Calculated properties

LaNi₆Ge₄ (space group P6̄m2, No. 187), neutral interstitial N (Nᵢ), vs. pure elements, 33 atoms/cell; r2SCAN+SOC (remark: doubtful: it includes the strain energy of another functional's geometry); ΔEf 1.5 eV
Hf₂GaN (space group P6₃/mmc, No. 194), (101̄0) surface, slab thickness = 5.5 Å; GGA-PBEsol; E_surf 2.2 J m-2
Nb₂VMo (space group F4̄3m, No. 216), neutral vanadium antisite on the Nb site (next to 4 Mo and 4 Nb), 32 atoms per supercell; r²SCAN; mean radial shift ⟨Δr⟩ of the defect's first neighbours (negative if inward) -0.045 Å; maximum host-atom displacement 0.048 Å
Ag₂PO₄ (space group I4/mmm, No. 139), neutral O monovacancy (V_O), 28 atoms per supercell; r²SCAN; N(E) within ~0.4 eV of EF 0.326 states/eV per atom
CdSnAsSb (space group I2₁2₁2₁, No. 24); AM05; atomic volume 31 Å^3/atom
Rb₂Ga₂As₂O (space group C2/m, No. 12); r²SCAN; electron band mass 0.28 m_e
Y4SiGeS2 (space group I-4m2), As substituting for Ge, 1 in 4; SOGGA; N(E) within ~0.4 eV of EF 0.212 states/eV per atom
Sr₂ZnAsBi (space group Cmc2₁, No. 36); WC; calculated band gap 0.2 eV
Mg₂GeSiN₄ (space group Pmn2₁, No. 31), In replacing Si (In_Si), substitution level 1/4; HSE; calculated max. energy gap near EF 2.393 eV; calculated ε(lowest unoccupied) − ε(highest occupied) 0.980 eV; total magnetization of the cell 1 μB; maximum spin magnetic moment on a single atom 0.575 μB
V₂GaC MAX phase, Mg replacing vanadium (Mg_V), substitution level 1/16; HSE; N(E) within ~0.4 eV of EF 0.398 states/eV per atom
In₂Ga₄P₅Sb (space group Cm, No. 8), neutral Ga monovacancy (V_Ga) (site 2 of 4), vs. pure elements, 36 atoms/cell; PET-OMat-S (machine-learned potential); ΔEf 3.7 eV
CaMn₂NP, thin (100)-oriented layer, ~7 Å thick, indexed on the ordered crystal's axes, outermost Mn replaced by Ni; GGA-PBEsol; nearest-neighbor distance averaged over all atoms 1.992 Å; thickness between the outermost atoms 5.475 Å; nearest-neighbour separation between a substitutional atom and the host film 1.716 Å
MgZr₃Rh₄ (space group R3̄m, No. 166), neutral Mg monovacancy (V_Mg), 32 atoms per supercell; optB86b-vdW; N(E) within ~0.4 eV of EF 0.734 states/eV per atom
RbMnO₆I (space group P312, No. 149), neutral O monovacancy (V_O), 27 atoms per supercell; B3LYP; calculated max. energy gap near EF 2.447 eV; calculated ε(lowest unoccupied) − ε(highest occupied) 2.447 eV; total magnetization of the cell 9 μB; maximum spin magnetic moment on a single atom 2.849 μB
BaSr₂FeO₅, thin (010)-oriented layer, ~12 Å thick, indexed on the ordered crystal's axes, outermost O replaced by S; GGA-PBEsol (remark: doubtful); N(E) within ~0.2 eV of EF 0.330 states/eV per atom; degree of spin polarisation around EF -48.42 %
Ba₆Pd₂Zn (space group P3̄1m, No. 162); HSE; calculated band gap 0.0 eV
Ca4Sn3GeN8 (space group R-3m), neutral Ca vacancy (site 1 of 2), 32-atom cell, from the pure elements; MS-B86bl (remark: doubtful: it includes the strain energy of another functional's geometry); ΔEf 4.8 eV
Pt₂BiTe₃ (space group P3̄m1, No. 164), Sb replacing Bi (Sb_Bi), substitution level 1/6; mBEEF (remark: doubtful: it includes the strain energy of another functional's geometry); substitution energy -0.2 eV
SrB₂PtO₆ (space group R3̄, No. 148), Co replacing B (Co_B), substitution level 1/8; WC (remark: doubtful: it includes the strain energy of another functional's geometry); substitution energy 5.0 eV
Mn8FeNi3As4 (space group P-43m); optPBE-vdW; N(E) within ~0.4 eV of EF 0.885 states/eV per atom; degree of spin polarisation around EF 22.20 %; maximum spin magnetic moment on a single atom 2.781 μB
Hf4TeSe3 (space group C2); PET-OMat-S (machine-learned potential); S-wave velocity of the polycrystalline material 2.516 km s⁻¹; θD^el 304.1 K
Sr₂Pd (space group Pnma, No. 62); r²SCAN; a-axis length 8.366 Å; lattice parameter b 4.794 Å; c-axis lattice parameter 9.799 Å; ρ_calc 4.761 g/cm^3; nearest-neighbor distance averaged over all atoms 3.203 Å; shortest interatomic distance 3.113 Å
BaZn2Bi2 (space group P-3m1); PET-OMat-S (machine-learned potential) (remark: without LO-TO splitting); top zone-centre optical mode 126 cm⁻¹
Ta₅Ru₃ (space group P4/mmm, No. 123), (110) surface, slab thickness = 11.2 Å; MACE-MPA-0 (machine-learned potential); E_surf 2.3 J m-2